First-principles data

orthorhombic KYIn$_2$Sb$_2$ (Pmm2, No. 25), 3 GPa | LDA | average volume per atom: 25.5 Å3/atom
rhombohedral ordered InP$_{0.4}$As$_{0.4}$Sb$_{0.2}$ (R3m, No. 160) | MACE-MPA-0+D3(BJ) (machine-learned potential) | C44: 16.74 GPa